r2SCAN meta-GGA run on stannite SnHgCu₂S₄ finished: Cu 3d PDOS at EF (states/eV/Cu atom) = 0.006, Hg 5d PDOS at EF (states/eV/Hg atom) = 0.00, Sn 5s PDOS at EF (states/eV/Sn atom) = 0.00, Sn 5p PDOS at EF (states/eV/Sn atom) = 0.00, S 3p PDOS at EF (states/eV/S atom) = 0.003
r2SCAN meta-GGA run on tetragonal Al₂AgCu (P4/mmm, #123) finished: L* (CIELAB colour) = 88, CIELAB a* = 2, CIELAB b* (+ yellow, − blue) = 4, chroma (C*ab) = 5
r²SCAN+U shifted to the HSE06 gap run on PbZnCo2F8 (P2/m) finished: direct absorption onset at α = 1 μm⁻¹ = 5.69 eV, calculated E_onset − Eg = 0.71 eV, direct absorption onset at α = 10 μm⁻¹ = 6.20 eV, absorption coefficient at 589 nm from direct transitions = 0.00 per μm, ideal PCE at 0.5 μm absorber thickness (direct transitions only) = 0.0 %
r2SCAN meta-GGA run on CuNiRhS4 (Imma) finished: product of resistivity and electron mean free path along the least favourable axis = 95.2 ×10⁻¹⁶ Ω m²
r2SCAN meta-GGA run on monoclinic Ti₆CrS₁₂ (C2/m, #12) finished: elastic stiffness C11 = 78.5 GPa, elastic stiffness C12 = 18.7 GPa, elastic stiffness C13 = 31.0 GPa, elastic stiffness C22 = 155 GPa, elastic stiffness C23 = 33.4 GPa, elastic stiffness C33 = 118 GPa
r²SCAN+rVV10 run on triclinic C₈H₁₂O₂ (P1̄, #2) finished: electron density-of-states effective mass = 11 mₑ, Nc at 300 K = 8.9e+20 cm⁻³, energy separation between the two lowest conduction bands = 0.42 eV, effective mass of holes = 11 mₑ, effective hole mass for density of states calculations = 11 mₑ, valence-band effective DOS at 300 K = 9.7e+20 cm⁻³
r2SCAN meta-GGA run on tetragonal In₆AuSr (P4/mmm, #123) finished: interband imaginary permittivity ε″ at 3 eV = 14, interband imaginary permittivity ε″ at 5 eV = 2.5
r2SCAN meta-GGA run on KHoW2O8 (C2/c) finished: occupation n_2p per O atom = 4.8, VBM-referenced center of mass of the occupied O 2p partial DOS = -2.03 eV
r2SCAN meta-GGA run on NiRhSn2 (P-3m1) finished: nearest-neighbour bond length d(Ni–Sn) = 2.61 Å, nearest-neighbour bond length d(Rh–Sn) = 2.67 Å
r2SCAN meta-GGA run on Ca3TeO4Br2 (Amm2) finished: calculated minimum direct band gap with spin-orbit coupling = 4.24 eV
r2SCAN meta-GGA run on monoclinic Al₁₁CuLa (C2/m, #12) (remark: metallic, and in good metals electrons carry most of the heat) finished: B/G ratio = 2.37, longitudinal elastic wave velocity (vl) = 6.03 km s⁻¹, transverse sound velocity = 3.13 km s⁻¹, average acoustic velocity = 3.51 km s⁻¹, TD = 404 K, minimum lattice contribution to the thermal conductivity = 1.0 W/m·K
r2SCAN meta-GGA run on hexagonal Al₂Ni₃Ba (P6/mmm, #191) finished: intraband plasma frequency = 4.40 eV, √⟨v_F²⟩ = 5.80 ×10⁵ m/s, product of electrical resistivity ρ and carrier mean free path λ = 16.2 ×10⁻¹⁶ Ω m², minimum unscreened plasma frequency = 2.64 eV, maximum plasma frequency = 6.63 eV, ρλ product along the best axis = 8.01 ×10⁻¹⁶ Ω m²
r²SCAN shifted to the HSE06 gap run on orthorhombic silicon disulfide (Pna2₁, #33) finished: RI at 589 nm (along a) = 2.34, real part of the refractive index for E ∥ b at 589 nm = 2.36, index of refraction along c at a wavelength of 589 nm = 2.35
r²SCAN+rVV10 run on tetragonal SnMgAg₂Se₄ (I4̄, #82), 119Sn Mössbauer spectrum finished: isomer shift (IS) at the Sn site relative to CaSnO₃ or SnO₂ = 1.65 mm/s, tin quadrupole splitting Δ = 0.04 mm/s, electric field gradient Vzz at Sn = -0.46 ×10²¹ V/m², Sn-site field-gradient asymmetry parameter = 0.00
r²SCAN+rVV10 run on Rb3TbHo2Se6 (C2/m) finished: b-axis electron effective mass = 0.45 mₑ, electron effective mass along a = 0.45 mₑ, effective mass of electrons along the ab-plane normal = 0.67 mₑ
r2SCAN meta-GGA run on Zr6Rh16Si7 (Fm-3m) finished: interband imaginary permittivity ε″ at 3 eV = 17, interband imaginary permittivity ε″ at 5 eV = 7.7
r2SCAN meta-GGA run on orthorhombic CoVZr (Amm2, #38) finished: occupation n_4d per Zr atom = 3.2, zirconium 4d band centre (filled states only, Fermi level at zero) = -1.89 eV, occupation n_3d per V atom = 4.0, vanadium 3d band centre (filled states only, Fermi level at zero) = -1.49 eV, occupation n_3d per Co atom = 7.8, cobalt 3d band centre (filled states only, Fermi level at zero) = -2.29 eV
r2SCAN meta-GGA run on Y3Pd8Cu (R3m) finished: product of resistivity and electron mean free path along the least favourable axis = 20.6 ×10⁻¹⁶ Ω m²
r²SCAN+U+rVV10 run on rhombohedral manganese dioxide (R3̄m, #166) finished: ΔE_hull = 73 meV per atom, volumetric mass density = 4.60 g/cm3; vs measured: MnO2 (pyrolusite, P42/mnm): density = 5.03 g/cm³ (298 K)
r2SCAN meta-GGA run on orthorhombic Pt₂CrSi₃ (Pmc2₁, #26) finished: elastic stiffness C11 = 295 GPa, elastic stiffness C12 = 137 GPa, elastic stiffness C13 = 109 GPa, elastic stiffness C22 = 357 GPa, elastic stiffness C23 = 96.7 GPa, elastic stiffness C33 = 381 GPa
HSE06 hybrid DFT run on trigonal Cs₃H₂Br (P3̄m1, #164) finished: calculated Eg (direct) = 3.75 eV, calculated Eg (with SOC) = 3.70 eV
r2SCAN meta-GGA run on tetragonal Ag₃Ti (P4/nmm, #129) finished: free-carrier plasma energy without interband screening = 5.31 eV, minimum unscreened plasma energy over polarizations = 4.63 eV, first (lowest) plasmon energy = 8.78 eV, localised surface plasmon Q factor (−ε1/ε2) for 633 nm light = 0.82, total solar absorptance of an opaque surface = 28 %, T_vis of a 10 nm film = 24 %
r²SCAN shifted to the HSE06 gap run on rhombohedral FrKCl₂O₈ (R3̄m, #166) finished: direct absorption onset at α = 1 μm⁻¹ = 8.86 eV, calculated E_onset − Eg = 1.19 eV, direct absorption onset at α = 10 μm⁻¹ = 9.08 eV, absorption coefficient at 589 nm from direct transitions = 0.00 per μm, ideal PCE at 0.5 μm absorber thickness (direct transitions only) = 0.0 %
r2SCAN meta-GGA run on hexagonal AlTaNi₂ (P6₃/mmc, #194) finished: d ln μ/d ln V of the magnetic moment μ = 1.12, bulk modulus = 207 GPa
r2SCAN meta-GGA run on orthorhombic In₅Pt₃Ba₂ (Ibam, #72) finished: electric field gradient Vzz at Ba = 3.50 ×10²¹ V/m², Ba-site field-gradient asymmetry parameter = 0.39, abs(CQ) for Ba = 20.0 MHz, frequency of the uppermost Ba NQR line = 10.2 MHz
r2SCAN meta-GGA run on CuScSnSeS2 (Cmcm) finished: abs(CQ) for Sc = 6.78 MHz, frequency of the uppermost Sc NQR line = 1.44 MHz, electric field gradient Vzz at Sn = 5.72 ×10²¹ V/m², Sn-site field-gradient asymmetry parameter = 0.10, electric field gradient Vzz at Se = -9.89 ×10²¹ V/m², Se-site field-gradient asymmetry parameter = 0.74
r2SCAN meta-GGA run on monoclinic sodium hexafluorozirconate (P2₁/c, #14) finished: electron density-of-states effective mass = 26 mₑ, Nc at 300 K = 3.2e+21 cm⁻³, energy separation between the two lowest conduction bands = 0.00 eV, effective mass of holes = 6.0 mₑ, effective hole mass for density of states calculations = 8.7 mₑ, valence-band effective DOS at 300 K = 6.5e+20 cm⁻³
r²SCAN shifted to the HSE06 gap run on AuGaO2 (R-3m) finished: n∞ = 2.55, ion-clamped dielectric constant = 6.50, real refractive index (589 nm) = 2.75, Δn (long-wavelength limit) = 0.396, birefringence value (Δn) at λ = 589 nm = 0.573, direct absorption onset at α = 1 μm⁻¹ = 3.21 eV
r²SCAN+rVV10 shifted to the HSE06 gap run on monoclinic NpCaTl₂S₄ (P2/m, #10) finished: calculated E_onset − Eg = 0.74 eV, direct absorption onset at α = 10 μm⁻¹ = 3.08 eV, absorption coefficient at 589 nm from direct transitions = 0.27 per μm, ideal PCE at 0.5 μm absorber thickness (direct transitions only) = 11.6 %
r2SCAN meta-GGA run on monoclinic IrMo₂Ti₈ (C2/m, #12) finished: formation energy from the elements = -0.26 eV atom⁻¹
r2SCAN meta-GGA run on monoclinic TiAg₃Br₂F₆ (C2/m, #12) finished: nearest-neighbour bond length d(Ti–F) = 1.87 Å, nearest-neighbour bond length d(Ag–F) = 2.42 Å, nearest-neighbour bond length d(Ag–Br) = 2.58 Å
r2SCAN meta-GGA run on orthorhombic YPS (Pnma, #62) finished: elastic stiffness C44 = 44.4 GPa, elastic stiffness C55 = 44.8 GPa, elastic stiffness C66 = 49.8 GPa